First-principles data

1. bare TiSi2 (001) substrate (C54 phase), surface Ti atom (bonded to 8 Si, and to 5 C of the adsorbate; 0.5 Å above the adsorbate-free surface's top heavy atom) beside intact adsorbed CoCp2, at a coverage of 0.64/nm²: r2SCAN+rVV10 (remark: the thin slab distorts; the surface is metastable, as it has a lower form; partly dissociated, with a bond stretched by over 18%) Ti-Si bond length (min) 2.74 angstrom, largest bond length d(Ti–Si) 3.07 angstrom, shortest Ti–C_ads bond distance 2.33 angstrom, d_max(Ti–C_ads) 2.46 angstrom